Simulation summary

Q: What does r2SCAN meta-GGA give for TaVGe [#62]?
A: The electric field gradient V_zz at Ta is 6.01 ×10²¹ V/m², the Ta-site field-gradient asymmetry parameter is 0.85, the Ta quadrupolar coupling constant C_Q (absolute value) is 461 MHz, the frequency of the uppermost Ta NQR line is 91.1 MHz, the electric field gradient V_zz at V is -3.24 ×10²¹ V/m² and the V-site field-gradient asymmetry parameter is 0.45.

Task: estimate the r2SCAN meta-GGA result for Ca2AgTaO6 [#11].
Answer: electron effective mass m* 1.70 m0

Task: estimate the r2SCAN+U shifted to the HSE06 gap result for LiSrWF8 [#82].
Answer: refractive index perpendicular to the c axis at 589 nm 1.56 and refractive index at 589 nm for light polarized along c 1.61

Task: estimate the r2SCAN meta-GGA result for Cu2Ge2As3P [C2].
Answer: elastic stiffness constant C44 39.8 GPa, elastic stiffness constant C55 16.8 GPa, elastic stiffness constant C66 36.2 GPa, elastic stiffness constant C15 2.2 GPa, elastic stiffness constant C25 -3.9 GPa and elastic stiffness constant C35 5.9 GPa

Task: estimate the r2SCAN meta-GGA result for Y3Mg3PdCuAl [#174].
Answer: volume 22 A^3/atom

Q: What does r2SCAN meta-GGA give for La3PtIn [P21/m]?
A: The In 5s orbital occupancy per atom is 1.2, the In 5s-band center vs. E_F (occupied states) is -5.24 eV, the In 5p orbital occupancy per atom is 2.1 and the In 5p-band center vs. E_F (occupied states) is -1.50 eV.

Task: estimate the r2SCAN+U result for NaMgUCl6 [#163].
Answer: electron effective mass for density of states calculations 9.9 m0, electron effective density of states (Nc) at 300 K 7.8e+20 cm^-3, splitting between the lowest CB and the next like-spin CB 0.00 eV, energy separation to the opposite-spin conduction band minimum 0.49 eV, density-of-states mass m_d* for holes 33 m0 and effective density of states in the valence band at 300 K 4.8e+21 cm^-3

Q: What does r2SCAN meta-GGA give for the 121Sb Mössbauer spectrum of YAuSb2 [#129]?
A: The site-averaged isomer shift δ_IS (rel. to InSb) is -0.55 mm/s.

Q: What does r2SCAN meta-GGA give for Mg2Ag4Au3 [#12]?
A: The volume is 17 A^3/atom.

Q: What does r2SCAN+rVV10 give for C10H32CuN2O14P4 [#2]?
A: The ΔH_f is -0.8 eV atom⁻¹.

Q: What does r2SCAN+rVV10 give for NbTeSe2 [#10]?
A: The volume is 26 A^3/atom.

Task: estimate the r2SCAN meta-GGA result for YPd2Al9 [I41/amd].
Answer: Y 4d projected DOS at the Fermi level (states/eV per Y atom) 0.74, Pd 4d projected DOS at the Fermi level (states/eV per Pd atom) 0.16 and Al 3p projected DOS at the Fermi level (states/eV per Al atom) 0.22

Task: estimate the r2SCAN meta-GGA result for W11MoO36 [#47].
Answer: E above hull 53 meV per atom, cohesive energy 6.31 eV atom⁻¹, crystallographic density D_x 6.24 g cm⁻³ and E_form (SOC) -2.227 eV atom⁻¹

Task: estimate the r2SCAN meta-GGA result for Hf6NiGa2 [P-62m].
Answer: real permittivity ε′ at 633 nm 5.6 and imaginary dielectric function ε_2(633 nm) 21

Q: What does r2SCAN meta-GGA give for Hf2MoNi [Fm-3m]?
A: The Im ε_inter at ħω = 3 eV is 13 and the Im ε_inter at ħω = 5 eV is 13.

Task: estimate the r2SCAN+rVV10 result for ordered Cs0.5K0.5CdSb [#164].
Answer: compression modulus 25 GPa

Q: What does r2SCAN meta-GGA give for Ba2In4Ga3Bi [#115]?
A: The computed VBM–CBM gap is 0.0 eV.

Q: What does r2SCAN meta-GGA give for BiAm3O3 [#12]?
A: The avg. Bader charge (Bi) is -1.11 e, the avg. Bader charge (Am) is 1.71 e and the avg. Bader charge (O) is -1.34 e.

Q: What does HSE06 hybrid DFT give for Cs5RbCl6 [#12]?
A: The computed minimum direct band gap is 6.25 eV and the computed band-gap energy (incl. SOC) is 6.19 eV.

Task: estimate the r2SCAN meta-GGA result for Zr5C4O [#166] (remark: metallic, and in good metals electrons carry most of the heat).
Answer: K/μ 1.42, speed of sound (longitudinal) 7.97 km s⁻¹, transverse wave speed c_T 4.80 km s⁻¹, Debye velocity 5.31 km s⁻¹, θ_Debye 673 K and κ_min 1.8 W/mK

Task: estimate the r2SCAN meta-GGA result for BaZn(TeO3)Cl2 [#62].
Answer: avg. Bader charge (Ba) 1.66 e, avg. Bader charge (Zn) 1.30 e, avg. Bader charge (Te) 2.32 e, avg. Bader charge (Cl) -0.73 e and avg. Bader charge (O) -1.27 e

Task: estimate the r2SCAN meta-GGA result for Tl2CuPdF6 [#139].
Answer: electron effective mass for density of states calculations 1.6 m0, electron effective density of states (Nc) at 300 K 4.9e+19 cm^-3, splitting between the lowest CB and the next like-spin CB 0.25 eV, m_h* 1.7 m0, density-of-states mass m_d* for holes 3.3 m0 and effective density of states in the valence band at 300 K 1.5e+20 cm^-3

Task: estimate the r2SCAN+rVV10 result for RbEuAsS3 [P21/c].
Answer: elastic stiffness constant C44 18.1 GPa, elastic stiffness constant C55 9.9 GPa, elastic stiffness constant C66 16.4 GPa, elastic stiffness constant C15 -1.0 GPa, elastic stiffness constant C25 0.3 GPa and elastic stiffness constant C35 -7.2 GPa

Q: What does r2SCAN meta-GGA give for NaBaAgH4 [#156]?
A: The hole effective mass m_h* in the (001) plane is 2.3 m0 and the m*_h,∥c is 0.69 m0.